VMo3Te2S6 (space group Pm, #6); rev-vdW-DF2; density of states within about 0.4 eV of the Fermi energy 0.399 states/eV per atom
cubic CdS (space group F-43m, #216), biaxial ε∥ = +1.5%, (111) plane; r2SCAN+D3(BJ)-ATM; relative permittivity εr (electronic contribution, averaged over directions) 5.502; static refractive index n(0) averaged over directions 2.346 [experiment: unstrained CdS (hawleyite, F-43m): refractive index 2.5 (at 589 nm); unstrained CdS (zincblende, F-43m): electronic permittivity 5.27]